Calculated properties

TiNi2Al intermetallic in Fm-3m, No. 225 by LDA => formation energy from the elements -0.67 eV atom⁻¹